{"compound": "WMoSe4", "space_group": "P-3m1, trigonal", "system": "(0001) biaxial strain, ε_∥ = +3%, ε_⊥ = 0", "method": "rev-vdW-DF2", "total energy per atom referenced to zero strain [meV per atom]": 23.69, "average of the two in-plane principal stresses (tension taken as positive) [GPa]": 5.928}
{"compound": "GaAl4As5", "space_group": "R3m, rhombohedral", "system": "(11-20)-plane biaxial strain: +0.5%", "method": "DFT-PBEsol", "total energy per atom referenced to zero strain [meV per atom]": 0.490, "average of the two in-plane principal stresses (tension taken as positive) [GPa]": 0.730}
{"compound": "Ru2GeSi", "space_group": "P2_1, monoclinic", "system": "uniaxial strain ∥ [010]: -2.25%, transverse dimensions constant", "method": "DFT-PBE", "total energy per atom referenced to zero strain [meV per atom]": 6.539, "uniaxial stress (+ tensile, − compressive) [GPa]": -6.764}
{"compound": "Hf3ZrN4", "space_group": "C2/m, monoclinic", "system": "+3% [010] uniaxial strain", "method": "PET-OMat-S (machine-learned potential)", "total energy per atom referenced to zero strain [meV per atom]": 9.940, "uniaxial stress (+ tensile, − compressive) [GPa]": 8.986}
{"compound": "theta-Al2O3", "system": "(001)-plane biaxial strain: -4.5%", "method": "DFT (LDA)", "total energy per atom referenced to zero strain [meV per atom]": 28.64, "average of the two in-plane principal stresses (tension taken as positive) [GPa]": -5.282}
{"compound": "GeSb2Te4", "system": "atomically thin sheet, isotropic in-plane strain of +1.5%", "method": "PET-MAD-S 1.6 (machine-learned potential)", "total energy per atom referenced to zero strain [meV per atom]": 2.739, "mean normal membrane stress (tension positive) [N/m]": 1.291}
{"compound": "Ga3AlN4", "space_group": "Pm, monoclinic", "system": "strained +1.5% in shear between [010] and [001]", "method": "MACE-MPA-0 (machine-learned potential)", "total energy per atom referenced to zero strain [meV per atom]": 0.825, "shear stress σ_s [GPa]": 1.545}
{"compound": "CrO3", "space_group": "Ama2, orthorhombic", "system": "(010)-plane biaxial strain: -0.8%", "method": "DFT (LDA)", "total energy per atom referenced to zero strain [meV per atom]": 0.345, "average of the two in-plane principal stresses (tension taken as positive) [GPa]": -0.544}
{"compound": "wurtzite AlSb", "system": "(0001)-plane biaxial strain: +1.6%", "method": "DFT-PBE", "total energy per atom referenced to zero strain [meV per atom]": 4.985, "average of the two in-plane principal stresses (tension taken as positive) [GPa]": 1.739}
{"compound": "GeSiC2", "space_group": "P3m1, trigonal", "system": "(0001) biaxial strain, ε_∥ = +2%, ε_⊥ = 0", "method": "PET-OMat-S+D3(BJ) (machine-learned potential)", "total energy per atom referenced to zero strain [meV per atom]": 14.05, "average of the two in-plane principal stresses (tension taken as positive) [GPa]": 9.638}
{"compound": "TiW4", "space_group": "C2/m, monoclinic", "system": "-2.25% [010] uniaxial strain", "method": "PET-OMat-S (machine-learned potential)", "total energy per atom referenced to zero strain [meV per atom]": 6.302, "uniaxial stress (+ tensile, − compressive) [GPa]": -5.589}
{"compound": "B5P3As2", "space_group": "R3m, rhombohedral", "system": "(0001) biaxial strain, ε_∥ = +3%, ε_⊥ = 0", "method": "MACE-MPA-0 (machine-learned potential)", "total energy per atom referenced to zero strain [meV per atom]": 27.26, "average of the two in-plane principal stresses (tension taken as positive) [GPa]": 10.78}
{"compound": "SiSn", "space_group": "P3m1, trigonal", "system": "(0001)-plane biaxial strain: -1.5%", "method": "DFT-PBE", "total energy per atom referenced to zero strain [meV per atom]": 5.504, "average of the two in-plane principal stresses (tension taken as positive) [GPa]": -2.158}
{"compound": "Al2NP", "space_group": "P3m1", "system": "+1.2% biaxial strain in the (0001) plane", "method": "PET-OMat-S (machine-learned potential)", "total energy per atom referenced to zero strain [meV per atom]": 2.666, "average of the two in-plane principal stresses (tension taken as positive) [GPa]": 2.372}
{"compound": "RuPdGe2", "space_group": "Pmn21", "system": "-0.75% biaxial strain in the (100) plane", "method": "RPBE", "total energy per atom referenced to zero strain [meV per atom]": 1.547, "average of the two in-plane principal stresses (tension taken as positive) [GPa]": -2.019}
{"compound": "L11 NiCu", "system": "+3% [0001] uniaxial strain", "method": "MEAM (force field)", "total energy per atom referenced to zero strain [meV per atom]": 8.155, "uniaxial stress (+ tensile, − compressive) [GPa]": 7.595}
{"compound": "TaMo", "space_group": "Cmmm, orthorhombic", "system": "(001)-plane biaxial strain: +0.8%", "method": "MACE-MPA-0 (machine-learned potential)", "total energy per atom referenced to zero strain [meV per atom]": 2.104, "average of the two in-plane principal stresses (tension taken as positive) [GPa]": 2.459}
{"compound": "Sc2PCl3", "space_group": "P4/mmm", "system": "+3% uniaxial strain along [110]", "method": "PET-MAD-S 1.6 (machine-learned potential)", "total energy per atom referenced to zero strain [meV per atom]": 6.897, "uniaxial stress (+ tensile, − compressive) [GPa]": 3.179}
{"compound": "Co3NiSi8", "space_group": "Cmmm, orthorhombic", "system": "(001)-plane biaxial strain: +1.6%", "method": "GFN1-xTB (tight binding)", "total energy per atom referenced to zero strain [meV per atom]": 4.106, "average of the two in-plane principal stresses (tension taken as positive) [GPa]": 2.642}
{"compound": "Mo2CrN3", "space_group": "Cmc2_1, orthorhombic", "system": "(001)-plane biaxial strain: +1.2%", "method": "PET-OMat-S (machine-learned potential)", "total energy per atom referenced to zero strain [meV per atom]": 2.929, "average of the two in-plane principal stresses (tension taken as positive) [GPa]": 3.986}
{"compound": "Pb2ZrTiO6", "space_group": "P4mm", "system": "+2.4% biaxial strain in the (001) plane, other dimensions held", "method": "r2SCAN+rVV10", "total energy per atom referenced to zero strain [meV per atom]": 15.62, "average of the two in-plane principal stresses (tension taken as positive) [GPa]": 7.264}
{"compound": "MgZnCl4", "space_group": "C2/m", "system": "+1.6% biaxial strain in the (100) plane", "method": "PBE+D3(BJ)", "total energy per atom referenced to zero strain [meV per atom]": 3.061, "average of the two in-plane principal stresses (tension taken as positive) [GPa]": 1.373}
{"compound": "SnWO5", "space_group": "Pmn21", "system": "-4.5% biaxial strain in the (010) plane, other dimensions held", "method": "DFT-PBEsol", "total energy per atom referenced to zero strain [meV per atom]": 86.70, "average of the two in-plane principal stresses (tension taken as positive) [GPa]": -23.60}
{"compound": "MoSeTe", "system": "sheet, +1.2% biaxial strain in its plane", "method": "DFT-PBEsol", "total energy per atom referenced to zero strain [meV per atom]": 3.376, "mean normal membrane stress (tension positive) [N/m]": 1.440}